Calculated properties

1. α-cristobalite SiO$_{2}$(101) surface with 4.9 single silanol groups per nm², band of the rock of CH3 bonded to O (6 modes per cell) at the reacting site after the step Hf-O-H* + Ti(OMe)4 → Hf-O-Ti(OMe)3* + MeOH (earlier: HfCl4 binds at O-H and loses Cl as HCl, then H2O replaces the grafted group's Cl with OH, releasing HCl (three times)), A$_{cell}$ = 1.6 nm²: r²SCAN+rVV10 (remark: such values missed their lab check in r2SCAN+rVV10; the product may have lower forms) intensity-weighted ⟨ν̃_harm⟩ 1167 cm⁻¹, harmonic vibrational frequency upon H-to-D isotopic substitution 903 cm⁻¹